Simulation summary

Task: estimate the r2SCAN result for Ti4CoN2 in Cmcm, no. 63.
Answer: single-crystal elastic constant C44 122 GPa, single-crystal elastic constant C55 142 GPa and single-crystal elastic constant C66 156 GPa

Q: What does r2SCAN+U+rVV10 give for Na3Li3CrBr8 in C2/m?
A: The average atomic basin volume of sodium from Bader analysis is 9.2 Å3, the average atomic basin volume of lithium from Bader analysis is 3.9 Å3, the average atomic basin volume of chromium from Bader analysis is 12.6 Å3 and the average atomic basin volume of bromine from Bader analysis is 38.2 Å3.

Task: estimate the r2SCAN result for ScIrPtZn in Pmmm, no. 47.
Answer: reflectance at a wavelength of 450 nm 57 %, reflectance at a wavelength of 550 nm 55 %, reflectance at a wavelength of 633 nm 60 % and reflectance at a wavelength of 650 nm 60 %

Q: What does r2SCAN give for Ag3SbSe3 in P2_1/c, no. 14?
A: The conduction-band density-of-states effective mass is 0.64 m_e, the 300 K effective density of conduction-band states NC is 1.3e+19 per cm³, the splitting between the lowest and second-lowest conduction bands is 0.26 eV, the hole eff. mass is 1.1 m_e, the mh* (DOS) is 2.1 m_e and the valence-band effective DOS at 300 K is 7.7e+19 per cm³.

Task: estimate the r2SCAN result for Yb2CuGe6 in C2/m.
Answer: number of electrons in occupied 5d states per Yb atom 2.0, ytterbium 5d band centre (filled states only, Fermi level at zero) -3.99 eV, number of electrons in occupied 4f states per Yb atom 13.7, ytterbium 4f band centre (filled states only, Fermi level at zero) -0.33 eV, number of electrons in occupied 3d states per Cu atom 9.7 and copper 3d band centre (filled states only, Fermi level at zero) -3.76 eV

Task: estimate the r2SCAN result for Li7Cu2N3 in R-3m.
Answer: energy above the ground-state hull 11 meV atom⁻¹, cohesive energy of the solid 3.16 eV per atom and D_calc 2.82 g/cm3

Q: What does r2SCAN give for D019 TiCo3 in P6_3/mmc, no. 194?
A: The 400–700 nm absorption cross section per volume of a sphere in water in the small-particle limit is 8.1 μm²/μm³ and the 700–1350 nm absorption cross section per volume of a sphere in water in the small-particle limit is 3.8 μm²/μm³.

Task: estimate the r2SCAN result for BaTa2As2 in I4/mmm, no. 139.
Answer: principal component of the electric field gradient at the barium site -9.81 ×10²¹ V/m², η of the EFG at Ba 0.00, abs(CQ) for Ba 56.0 MHz, highest-frequency Ba NQR line 28.0 MHz, principal component of the electric field gradient at the tantalum site 20.0 ×10²¹ V/m² and η of the EFG at Ta 0.00

Q: What does r2SCAN+rVV10 give for C17H16ClCuN3O2 in P21?
A: The valence band edge splitting ΔEv between spin channels is 0.01 eV and the width of the fully spin-polarized energy window above the CBM is 1.26 eV.

Task: estimate the r2SCAN+rVV10 result for La6Sb2As3Se in C2/m, no. 12.
Answer: N(EF) including spin-orbit coupling 0.22 per eV per atom

Q: What does r2SCAN give for Ti5VRh6 in Immm, no. 71?
A: The maximum spin moment within an atomic sphere is 1.61 Bohr magnetons.

Task: estimate the r2SCAN+rVV10 result for CaSnSb in P4/nmm, no. 129.
Answer: real part of the dielectric function at 633 nm 5.3 and absorptive part ε2 of the complex permittivity for 633 nm light 10